First-principles data

crystal	space group	method	remark	result
Al6Mn3VNb2	#44	HISS	-	calculated band gap 0.4 eV
As3Se2	#166	HSE06 hybrid DFT	doubtful: it relaxed to a cell whose proportions differ from the given one's by over 8%	formation enthalpy 0.0 eV per atom